Q: What does r2SCAN give for an In atom (bonded to 5 O; 3.62 Å from the defect) at interstitial H (charge -1; as a hydroxyl; nearest metals Zn at 2.3 Å, Zn at 2.5 Å, In at 2.8 Å, Zn at 3.3 Å and In at 3.3 Å) in amorphous indium-zinc oxide (1:1 In:Zn) (remark: not checked against measurements; a learned potential made the glass; it may ionize in a larger cell; metals trap two of the electrons, and in HSE06 such forms are almost never as stable as charge +1; without the cell's charged background, about 0.2 eV higher per unit of positive charge; with the core hole its sign may differ)?
A: The In 1s binding energy shift in the initial-state approximation, relative to the In mean in the pristine film is 0.18 eV and the initial-state In 1s core-level binding energy shift relative to the same atom in the defect-free structure is -0.13 eV.

Task: estimate the r2SCAN result for an In atom (bonded to 5 O; to 6 O without the defect; 2.44 Å from the defect) at an O vacancy holding one H (charge -1; as H on metal; the missing O was bonded to 1 In, 1 Ga and 1 Zn; nearest metals Ga at 1.7 Å, Zn at 1.7 Å, In at 2.4 Å, Ga at 2.6 Å and In at 2.9 Å) in amorphous InGaZnO4 (remark: not checked against measurements; a learned potential made the glass; it may ionize in a larger cell; metals trap two of the electrons, and in HSE06 such forms are almost never as stable as charge +1; without the cell's charged background, about 0.2 eV higher per unit of positive charge; with the core hole its sign may differ).
Answer: In 1s binding energy shift in the initial-state approximation, relative to the In mean in the pristine film 0.35 eV and initial-state In 1s core-level binding energy shift relative to the same atom in the defect-free structure 0.31 eV

Q: What does r2SCAN give for an In atom (bonded to 5 O; 2.64 Å from the defect) at an O vacancy (charge +2; the missing O was bonded to 4 In; nearest metals In at 2.4 Å, In at 2.4 Å, In at 2.6 Å, In at 2.7 Å and Ga at 3.3 Å) in amorphous In-Ga-Zn oxide (In:Ga:Zn = 3:2:1) (remark: not checked against measurements; a learned potential made the glass; includes a lasting rearrangement of the glass; without the cell's charged background, about 0.2 eV higher per unit of positive charge; with the core hole its sign may differ)?
A: The In 1s binding energy shift in the initial-state approximation, relative to the In mean in the pristine film is -0.04 eV and the initial-state In 1s core-level binding energy shift relative to the same atom in the defect-free structure is 0.10 eV.

Task: estimate the r2SCAN result for an In atom (neighbours O at 2.02, 2.14, 2.19, 2.22 and 2.26 Å; nearest metal In at 3.18 Å) in amorphous indium-gallium oxide (3:1 In:Ga) (quenched sample no. 6, free of defects) (remark: not checked against measurements; a learned potential made the glass).
Answer: In 1s binding energy shift in the initial-state approximation, relative to the In mean in the pristine film 0.38 eV

Task: estimate the r2SCAN result for an In atom (bonded to 5 O; to 6 O without the defect; 2.44 Å from the defect) at an O vacancy holding one H (charge +1; as H on metal; the missing O was bonded to 4 In; nearest metals In at 1.9 Å, In at 2.1 Å, In at 2.4 Å, In at 2.6 Å and In at 3.3 Å) in amorphous indium-zinc oxide (2:1 In:Zn) (remark: not checked against measurements; a learned potential made the glass; without the cell's charged background, about 0.2 eV higher per unit of positive charge; with the core hole its sign may differ).
Answer: In 1s binding energy shift in the initial-state approximation, relative to the In mean in the pristine film 0.23 eV and initial-state In 1s core-level binding energy shift relative to the same atom in the defect-free structure 0.28 eV

Task: estimate the r2SCAN result for an In atom (bonded to 6 O; 3.80 Å from the defect) at an O vacancy (charge 0; the missing O was bonded to 4 In; nearest metals In at 1.7 Å, In at 2.2 Å, In at 2.3 Å, In at 2.6 Å and In at 3.8 Å) in amorphous In2O3 (remark: not checked against measurements; a learned potential made the glass; it may ionize in a larger cell; includes a lasting rearrangement of the glass; with the core hole its sign may differ).
Answer: In 1s binding energy shift in the initial-state approximation, relative to the In mean in the pristine film -0.25 eV and initial-state In 1s core-level binding energy shift relative to the same atom in the defect-free structure -0.02 eV

Task: estimate the r2SCAN result for an In atom (bonded to 5 O; to 6 O without the defect; 2.43 Å from the defect) at an O vacancy (charge 0; the missing O was bonded to 2 In, 1 Ga and 1 Zn; nearest metals In at 2.3 Å, In at 2.4 Å, Zn at 2.5 Å, Ga at 3.0 Å and Zn at 3.2 Å) in non-crystalline In–Ga–Zn oxide with [In]:[Ga]:[Zn] = 2:1:3 (remark: not checked against measurements; a learned potential made the glass; with the core hole its sign may differ).
Answer: In 1s binding energy shift in the initial-state approximation, relative to the In mean in the pristine film 0.17 eV and initial-state In 1s core-level binding energy shift relative to the same atom in the defect-free structure 0.40 eV

Q: What does r2SCAN give for an In atom (bonded to 6 O; 3.38 Å from the defect) at interstitial H (charge -1; as a hydroxyl; nearest metals In at 2.7 Å, In at 2.8 Å, Zn at 2.9 Å, In at 3.2 Å and In at 3.3 Å) in non-crystalline In–Ga–Zn oxide with [In]:[Ga]:[Zn] = 10:1:1 (remark: not checked against measurements; a learned potential made the glass; it may ionize in a larger cell; metals trap two of the electrons, and in HSE06 such forms are almost never as stable as charge +1; without the cell's charged background, about 0.2 eV higher per unit of positive charge; with the core hole its sign may differ)?
A: The In 1s binding energy shift in the initial-state approximation, relative to the In mean in the pristine film is -0.25 eV and the initial-state In 1s core-level binding energy shift relative to the same atom in the defect-free structure is -0.01 eV.

Task: estimate the r2SCAN result for an In atom (bonded to 5 O; 3.26 Å from the defect) at an O vacancy (charge +2; the missing O was bonded to 1 In and 3 Zn; nearest metals Zn at 1.6 Å, Zn at 2.2 Å, Zn at 2.2 Å, In at 3.2 Å and In at 3.3 Å) in amorphous indium-zinc oxide (1:2 In:Zn) (remark: not checked against measurements; a learned potential made the glass; includes a lasting rearrangement of the glass; without the cell's charged background, about 0.2 eV higher per unit of positive charge; with the core hole its sign may differ).
Answer: In 1s binding energy shift in the initial-state approximation, relative to the In mean in the pristine film 0.15 eV and initial-state In 1s core-level binding energy shift relative to the same atom in the defect-free structure 0.01 eV

Q: What does r2SCAN give for an In atom (bonded to 5 O; to 6 O without the defect; 3.56 Å from the defect) at an O vacancy holding two H (charge 0; as two H on metals; the missing O was bonded to 3 In; nearest metals In at 1.9 Å, In at 2.1 Å, In at 2.3 Å, In at 3.1 Å and Ga at 3.4 Å) in non-crystalline In–Ga–Zn oxide with [In]:[Ga]:[Zn] = 2:1:1 (remark: not checked against measurements; a learned potential made the glass; with the core hole its sign may differ)?
A: The In 1s binding energy shift in the initial-state approximation, relative to the In mean in the pristine film is 0.40 eV and the initial-state In 1s core-level binding energy shift relative to the same atom in the defect-free structure is 0.02 eV.

Task: estimate the r2SCAN result for an In atom (bonded to 5 O and 1 H; to 6 O without the defect; 1.99 Å from the defect) at an O vacancy holding one H (charge -1; as H on metal; the missing O was bonded to 3 In and 1 Ga; nearest metals Ga at 1.8 Å, In at 2.2 Å, In at 2.4 Å, In at 2.7 Å and Ga at 2.8 Å) in amorphous indium-gallium oxide (1:2 In:Ga) (remark: not checked against measurements; a learned potential made the glass; metals trap two of the electrons, and in HSE06 such forms are almost never as stable as charge +1; includes a lasting rearrangement of the glass; without the cell's charged background, about 0.2 eV higher per unit of positive charge; with the core hole its sign may differ).
Answer: In 1s binding energy shift in the initial-state approximation, relative to the In mean in the pristine film 0.37 eV and initial-state In 1s core-level binding energy shift relative to the same atom in the defect-free structure 0.36 eV

Task: estimate the r2SCAN result for an In atom (bonded to 6 O; 2.71 Å from the defect) at interstitial H (charge +1; as a hydroxyl; nearest metals Zn at 2.6 Å, In at 2.6 Å, In at 2.7 Å, In at 2.7 Å and In at 2.8 Å) in amorphous In-Ga-Zn oxide (In:Ga:Zn = 5:1:3) (remark: not checked against measurements; a learned potential made the glass; without the cell's charged background, about 0.2 eV higher per unit of positive charge; with the core hole its sign may differ).
Answer: In 1s binding energy shift in the initial-state approximation, relative to the In mean in the pristine film -0.35 eV and initial-state In 1s core-level binding energy shift relative to the same atom in the defect-free structure 0.12 eV